Calculated properties

Compound, Symmetry, System, Functional, Remark, ω_max(Γ) [1/cm]
cadmium lead fluoride CdPbF6, R-3, on the lattice of ZnPbF6, DFT (PBEsol), without LO-TO splitting, 530
hexagonal ErSi2, -, -, PBEsol+U, "not the ground state; doubtful: the run may have ended in a false, metastable or unconverged electronic or spin state; without LO-TO splitting", 437
titanium hafnium tantalum germanide TiHfTaGe6, P2, -, DFT (r2SCAN), without LO-TO splitting, 275
ordered KCaP0.5As0.5, P4mm, -, PET-OMat-S (machine-learned potential), without LO-TO splitting, 232
CuHg2TlTe4, Cm, -, DFT (r2SCAN), without LO-TO splitting, 154
SrAl2C2, P-3m1, +1% biaxial strain in the (0001) plane, DFT (r2SCAN), without LO-TO splitting, 579
Ta4ZnC2S, P-6m2, -, DFT (PBEsol), without LO-TO splitting, 691
Sc2SiO5, I41/amd, -, PET-MAD-S 1.6 (machine-learned potential), without LO-TO splitting, 942